Task: estimate the rSCAN result for niobium monohydride in #139 (-1.5% biaxial strain in the (001) plane).
Answer: calculated band gap 0.00 eV

Q: What does PET-OMAD-S (machine-learned potential) give for HfNb<sub>5</sub>N<sub>6</sub> in #65?
A: The lowest optical phonon at the zone centre (negative if imaginary) is -215.7 cm⁻¹.